{"formula": "amorphous InGaZnO4", "case": "O atom (bonded to 1 In and 3 Zn; 3.85 Å from the defect) at an O vacancy holding one H (charge -1; as H on metal; the missing O was bonded to 3 In and 1 Ga; nearest metals Ga at 1.5 Å, Zn at 1.9 Å, Ga at 2.2 Å, Zn at 3.2 Å and Ga at 3.3 Å)", "xc": "HSE06 on r2SCAN geometries", "remark": "such values missed their lab check; a learned potential made the glass; metals trap two of the electrons, and in HSE06 such forms are almost never as stable as charge +1", "NQCC C_Q for ¹⁷O [MHz]": 1.43}